Computed values

an O vacancy with added NH near the interface of amorphous HfO2 on amorphous InGaZn4O7, 0.6 Å into the amorphous InGaZn4O7 from interface 1; TASK (remark: one site in one model; the glass itself may hold the carrier; the passivant doesn't stay bonded at the defect; includes a wider rearrangement of the stack; an unsure charge correction; its depth differs with its charge; the same calculation in HSE06 missed its lab check); thermodynamic transition level ε(+6/0) relative to the valence band maximum of amorphous InGaZn$_{4}$O$_{7}$: 0.81 eV
N on O's site with added H near the interface of amorphous Al2O3 on amorphous InGaZn4O7, 0.3 Å into the amorphous Al2O3 from interface 1; r²SCAN (remark: one site in one model; a metastable level in HSE06; the glass itself may hold the carrier; the same calculation in HSE06 missed its lab check); thermodynamic transition level ε(+1/0) relative to the valence band maximum of amorphous InGaZn$_{4}$O$_{7}$: 0.22 eV